formula  space group  functional  remark  result
intermetallic HfVZn₂  Fm-3m, #225  DFT (r2SCAN)  -  largest atomic moment 2.20 μB; magnetisation 0.00 T; size of the spin polarisation at Fermi level 0.00 %; lead of parallel spins over the best other order -56 meV per magnetic atom
niobium vanadium oxide NbV₂O₆  P2₁2₁2, #18  r2SCAN+U  -  largest atomic moment 1.47 μB; magnetisation 0.36 T; lead of parallel spins over the best other order 3 meV per magnetic atom
NiFeHTeO₆  P2₁, #4  r2SCAN+U  -  largest atomic moment 3.98 μB; magnetisation 0.00 T; lead of parallel spins over the best other order -59 meV per magnetic atom
strontium niobium oxide SrNbO₂  P-1, #2  DFT (r2SCAN)  -  largest atomic moment 0.02 μB; magnetisation 0.01 T; size of the spin polarisation at Fermi level 28 %
GeNbO4  I41md  DFT (r2SCAN)  -  largest atomic moment 0.41 μB; magnetisation 0.00 T; lead of parallel spins over the best other order -21 meV per magnetic atom
barium lead chromium oxide BaPbCr₂O₅  Pnma, #62  r2SCAN+U  -  largest atomic moment 2.36 μB; magnetisation 0.00 T; lead of parallel spins over the best other order -45 meV per magnetic atom
copper chromium zirconium sulfide CuCrZrS₄  P4₁22, #91  DFT (r2SCAN)  -  largest atomic moment 2.73 μB; magnetisation 0.00 T; lead of parallel spins over the best other order -5 meV per magnetic atom
tin vanadium oxide SnV₃O₈  P1, #1  r2SCAN+U  -  largest atomic moment 0.85 μB; magnetisation 0.28 T; lead of parallel spins over the best other order 5 meV per magnetic atom
intermetallic LiFe₂Pt₉  P4/mmm, #123  DFT (r2SCAN)  -  largest atomic moment 3.54 μB; magnetisation 0.60 T; size of the spin polarisation at Fermi level 9 %; lead of parallel spins over the best other order 18 meV per magnetic atom
Mn3FeB16  P2/m  DFT (r2SCAN)  -  largest atomic moment 0.89 μB; magnetisation 0.01 T; size of the spin polarisation at Fermi level 36 %; lead of parallel spins over the best other order -15 meV per magnetic atom
intermetallic VWNi₂  Pm, #6  DFT (r2SCAN)  the magnetic order is undecided  largest atomic moment 0.66 μB; magnetisation 0.00 T; size of the spin polarisation at Fermi level 0.00 %; lead of parallel spins over the best other order 0.0 meV per magnetic atom
silver zinc oxide Ag₂Zn₂O₅  P-3m1, #164  DFT (r2SCAN)  -  largest atomic moment 0.59 μB; magnetisation 0.00 T; size of the spin polarisation at Fermi level 0.00 %; lead of parallel spins over the best other order -66 meV per magnetic atom
intermetallic SrMgFe₂  Cmmm, #65  DFT (r2SCAN)  the magnetic order is undecided  largest atomic moment 2.91 μB; magnetisation 0.66 T; size of the spin polarisation at Fermi level 26 %; lead of parallel spins over the best other order 0.0 meV per magnetic atom
potassium iron oxide KFe₄O₈  I4/m, #87  DFT (r2SCAN)  -  largest atomic moment 3.29 μB; magnetisation 0.10 T; size of the spin polarisation at Fermi level 92 %; lead of parallel spins over the best other order -145 meV per magnetic atom
chromium tin telluride Cr₂SnTe₅  P3, #143  r2SCAN+rVV10  the magnetic order is undecided  largest atomic moment 3.05 μB; magnetisation 0.09 T; size of the spin polarisation at Fermi level 16 %; lead of parallel spins over the best other order -2 meV per magnetic atom
LiCoBr₂F  P2₁/m, #11  r2SCAN+U  the magnetic order is undecided  largest atomic moment 2.67 μB; magnetisation 0.18 T; lead of parallel spins over the best other order 0.0 meV per magnetic atom
sodium copper oxide Na₄CuO₃  Cm, #8  r2SCAN+U  -  largest atomic moment 0.49 μB; magnetisation 0.00 T; lead of parallel spins over the best other order -3 meV per magnetic atom
gold vanadium antimonide Au₂VSb  P-1, #2  r2SCAN+rVV10  -  largest atomic moment 2.45 μB; lead of parallel spins over the best other order -117 meV per magnetic atom
NiSc2SbO6  P1  r2SCAN+U+rVV10  -  largest atomic moment 1.70 μB; magnetisation 0.00 T; lead of parallel spins over the best other order -9 meV per magnetic atom
Cr₂SiOSe₄  R3m, #160  r2SCAN+rVV10  -  largest atomic moment 2.99 μB; magnetisation 0.08 T; lead of parallel spins over the best other order -3 meV per magnetic atom
lanthanum magnesium nickel oxide La₂MgNiO₅  Pnma, #62  r2SCAN+U  -  largest atomic moment 1.62 μB; magnetisation 0.00 T; lead of parallel spins over the best other order -112 meV per magnetic atom
copper magnesium oxide CuMg₄O₅  I4/m, #87  r2SCAN+U  -  largest atomic moment 0.68 μB; magnetisation 0.00 T; lead of parallel spins over the best other order -113 meV per magnetic atom
HfFe3Ag2As4  P21/c  r2SCAN+rVV10  -  largest atomic moment 2.37 μB; magnetisation 0.00 T; size of the spin polarisation at Fermi level 0.00 %
Fe₂CO₂F₆  Ima2, #46  r2SCAN+rVV10  -  largest atomic moment 4.00 μB; magnetisation 0.00 T; lead of parallel spins over the best other order -120.1 meV per magnetic atom
chromium molybdenum fluoride CrMo₂F₉  Cmcm, #63  r2SCAN+U  -  largest atomic moment 2.41 μB; magnetisation 0.00 T; lead of parallel spins over the best other order -13 meV per magnetic atom
In2IrO5  C2/m  DFT (r2SCAN)  the magnetic order is undecided  largest atomic moment 0.19 μB; magnetisation 0.01 T; size of the spin polarisation at Fermi level 2 %; lead of parallel spins over the best other order -1 meV per magnetic atom
lanthanum boride La₇B  Cmcm, #63  DFT (r2SCAN)  the magnetic order is undecided  largest atomic moment 0.47 μB; magnetisation 0.03 T; size of the spin polarisation at Fermi level 3 %
LiBa₄MnWTeO₁₂  Cm, #8  r2SCAN+U  the magnetic order is undecided  largest atomic moment 3.35 μB; magnetisation 0.17 T; lead of parallel spins over the best other order 0.0 meV per magnetic atom
Sc4Si3  Cmcm  DFT (r2SCAN)  the magnetic order is undecided  largest atomic moment 0.12 μB; magnetisation 0.04 T; size of the spin polarisation at Fermi level 16 %; lead of parallel spins over the best other order 1 meV per magnetic atom
CsMnCdBi2  P42/mmc  DFT (r2SCAN)  -  largest atomic moment 4.34 μB; magnetisation 0.27 T; size of the spin polarisation at Fermi level 100 %; lead of parallel spins over the best other order 34.4 meV per magnetic atom
Gd₄MgMnCr₂O₁₂  P-1, #2  DFT-PBEsol  the magnetic order is undecided  largest atomic moment 6.75 μB; magnetisation 1.34 T; size of the spin polarisation at Fermi level 51 %; lead of parallel spins over the best other order -41 meV per magnetic atom
Co2Sb2O5  I41/a  r2SCAN+U+rVV10  -  largest atomic moment 2.57 μB; magnetisation 0.00 T; lead of parallel spins over the best other order -28.5 meV per magnetic atom